Simulation summary

formula & symmetry & system & method & work function φ [eV] \\
\hline
(0 1 0) Pb$_3$GeSn$_2$ surface & Imm2, orthorhombic & 13.9 Å film & GGA-PBEsol & 4.3 \\